r2SCAN run on K2SrTa2O7 (I4/mmm), (001) surface, ending in K over O finished: surface energy σ = 0.24 J/m2
r2SCAN run on Sr2Bi2O2Se3 (C2/m), (001) surface, ending in half a plane of Se over Bi finished: surface energy σ = 0.41 J/m2
r2SCAN run on SFRO (I4/m, #87), (100) face, top layer half a layer of O, then half a layer of O and Sr₂FeReO₂ finished: surface energy σ = 1.06 J/m2
r2SCAN run on niobium tin carbide MAX phase, (10-10) face, top layer Sn (out of Nb₂Sn), then 2 Nb (out of Nb₂Sn) and 2 C finished: surface energy σ = 1.65 J/m2
r2SCAN+rVV10 run on Ag₂Te₂S (C2/m, #12), (001) face, top layer S, then Ag finished: surface energy σ = 0.35 J/m2
r2SCAN+rVV10 run on C₁₈H₁₂Lu₂O₁₄ (P-1, #2), (110) face, top layer half a layer of H₂O₂, then H, half a layer of H₂O₂ and 2 C finished: surface energy σ = 0.39 J/m2
r2SCAN+rVV10 run on barium iridium oxide (Ba₈IrO₂) (C2/m, #12), (110) face, top layer Ba, then Ba and O finished: surface energy σ = 0.30 J/m2
r2SCAN run on tetragonal Ni₂BaP₄, (211) face, top layer NiP, then BaP₂ finished: surface energy σ = 0.65 J/m2
r2SCAN+U run on calcite-type ferric borate (R-3c, #167), (10-14) face, top layer O, then FeBO finished: surface energy σ = 0.87 J/m2
r2SCAN run on SrCaN2 (C2/m), (31-1) surface, ending in Ca over Sr2N4 finished: surface energy σ = 0.59 J/m2
r2SCAN run on intermetallic CaAgAu₂Ga₂ (P-3m1, #164), (10-10) face, top layer half a layer of CaAg, then AuGa finished: surface energy σ = 1.10 J/m2
r2SCAN run on intermetallic Fe₈Al (I4/mmm, #139), (101) face, top layer 3 Fe, then Fe₂Al finished: surface energy σ = 2.34 J/m2
r2SCAN run on Ti4Al2CN (P-3m1), (10-10) surface, ending in Al (out of Ti2Al) over 2 Ti (out of Ti2Al) and CN finished: surface energy σ = 1.95 J/m2
r2SCAN+U run on 9R-BaMnO3 (R-3m), (10-11) surface, ending in half a plane of BaO over Ba finished: surface energy σ = 0.87 J/m2
r2SCAN run on insoluble anhydrite (calcium sulphate), (100) face, top layer O, then CaSO₂ finished: surface energy σ = 0.35 J/m2
r2SCAN+rVV10 run on La2CoC (Immm), (001) surface, ending in La over CoC finished: surface energy σ = 0.60 J/m2
r2SCAN run on Na2CrO4·4H2O (P21/c), (001) surface, ending in H over half a plane of Na and O finished: surface energy σ = 0.29 J/m2
r2SCAN run on intermetallic Ba₇Al₁₃ (P-3m1, #164), (0001) face, top layer half a layer of Ba, then Al finished: surface energy σ = 0.47 J/m2
r2SCAN run on silver magnesium fluoride (AgMgF₃) (R-3c, #167), (10-14) face, top layer F, then AgMgF finished: surface energy σ = 0.71 J/m2
r2SCAN run on NaAl5Ti2O12 (Pbam), (010) surface, ending in half a plane of NaAl over O finished: surface energy σ = 1.21 J/m2
r2SCAN run on CuPSe (Pnma, #62), (100) face, top layer Se, then Cu finished: surface energy σ = 0.38 J/m2
r2SCAN run on CePt4In (F-43m), (110) surface, ending in half a plane of Pt over CePt2In finished: surface energy σ = 1.38 J/m2
r2SCAN run on lanthanum rhodium silicide (LaRh₂Si₂) (I4/mmm, #139), (103) face, top layer Rh, then Si finished: surface energy σ = 1.39 J/m2
r2SCAN run on titanium tantalum carbide (Ti₄TaC₅) (I4/m, #87), (110) face, top layer TiC, then TiC and TaC finished: surface energy σ = 2.65 J/m2